DFT results

[LDA] BaSr5O6 in P-62m: CBM effective mass = 0.67 m₀
[GGA-PBEsol] Rb2AgBi in Cmcm: CBM effective mass = 0.17 m₀
[optB88-vdW] AuAlSeS in Pma2, no. 28: CBM effective mass = 0.49 m₀
[r²SCAN] Ba8SiGe3O16 in Pm, no. 6: CBM effective mass = 0.44 m₀
[optB88-vdW] KNaPb2Br6 in R3, no. 146 (remark: doubtful): CBM effective mass = 0.65 m₀
[GGA-PBEsol] MgZrIrGa in F-43m: CBM effective mass = 1.45 m₀
[r²SCAN] LuScGe2O7 in C2: CBM effective mass = 0.45 m₀
[GGA-PBEsol] KRb3Br3ClF4 in Amm2, no. 38: CBM effective mass = 1.10 m₀